At the DD-r²SCAN level, Sb on Ge's site next to a vacancy of Ge in diamond-cubic Ge (Fd-3m) (in its lowest form at each charge) (remark: the spin is unsure) shows a trap level Et − Ev (−/2−) of 0.39 eV, a dε(-1/-2)/dP, referenced to the VBM of -2 meV/GPa and a pressure coefficient of the (-1/-2) transition level relative to the conduction band, as depth below the CBM of 50 meV/GPa.
At the r²SCAN level, a Ga atom (bonded to 5 O; to 4 O without the defect; 2.80 Å from the defect) at an O vacancy holding two H (charge 0; as two H on metals; the missing O was bonded to 2 In and 2 Ga; nearest metals In at 1.9 Å, Ga at 2.1 Å, In at 2.1 Å, Ga at 2.9 Å and Ga at 3.4 Å) in amorphous In-Ga-O with In:Ga = 2:1 (remark: such values missed their lab check; a learned potential made the glass; includes a lasting rearrangement of the glass) shows a ⁷¹Ga C_Q of 29.3 MHz and an electric field gradient asymmetry parameter of 0.29.
At the HSE06-D3(BJ)//r²SCAN+rVV10 level, the reaction NH3(g) + CH3* → NH2* + CH4(g) (exchange with a surface group; the molecule's H atom bonds to the surface group's C atom, and the rest of the molecule stays on the surface) at a surface Ga atom on otherwise adsorbate-free GaN(10-10) slab with an applied in-plane strain of +1.5% (adjacent N-H group, surface supercell of 1.35 nm²) (remark: not checked against measurements; includes a rearrangement after desorption) shows a ΔE_des of the gaseous product of -0.08 eV.
At the PW6B95-D3(BJ)//ωB97X-D3(BJ) level, gas-phase ligand exchange between IrCl(CO)3 and SiH(CH3)3 to form IrH(CO)3 and SiCl(CH3)3 (remark: not checked against measurements) shows an enthalpy of the singlet transition state for step 1 of 2 relative to the separated reactants at 298 K of 26.7 kJ mol⁻¹.
According to r²SCAN+rVV10, wurtzite AlN with Zn on 16.7% of the cation sites and Zr on 16.7% of the cation sites ((0001) film at -2% biaxial strain, one quasi-random Al32Zn8Zr8N48 cell, lowest unconstrained path found for polarization reversal in 48 formula units) (remark: not checked against measurements) has a polarization switching barrier of 69.5 meV per formula unit.
At the LDA level, a perovskite BaTiO3/CaTiO3 (111) superlattice (1 and 1 cation planes in turn, stress-free, space group R3, pseudocubic axes a ≤ b ≤ c, single domain at 0 K and fixed strain) (remark: the same calculation in r2SCAN+rVV10 missed its lab check; the cell is polar, so this may be a frozen ferroelectric's response) shows a lowest principal static dielectric constant of 42.9, a second-largest eigenvalue of the total (electronic + ionic) dielectric tensor of 65.1 and a largest eigenvalue of the static dielectric tensor of 65.1.
According to r²SCAN+rVV10, (La,Si):HfO2, tetragonal P42/nmc, 12.5% La plus 6.25% Si cation-site substitution with compensating vacancies on 3.12% of O sites (no applied stress, one SQS realization with cell contents Hf26La4Si2O62) (remark: the tetragonal cell is distorted, and is tetragonal only on average) has a theoretical density of 9.460 g cm⁻³ and an effective polar-mode frequency of 264 1/cm.
According to ωB97X-D3(BJ), the TS of the silylation SiH2I2(g) + SiH2Cl2(g) → SiH2ISiHCl2(g) + HI(g) (along the singlet reaction coordinate) has a distance between the H and I atoms of the bond being made of 2.09 Å and a Mayer's bond order for the nascent hydrogen-iodine bond of 0.28.